Computed values

Formula & Space group & Case & Theory & Result \\
\hline
AuZrMgLi & F$\bar{4}$3m & - & SCAN+rVV10 & volume 17.4 Å³ per atom \\
Zn$_3$Mg$_3$S$_2$Te$_3$Se & Cm & -1% uniaxial strain along [010] & HSE & calculated smallest direct gap 2.391 eV \\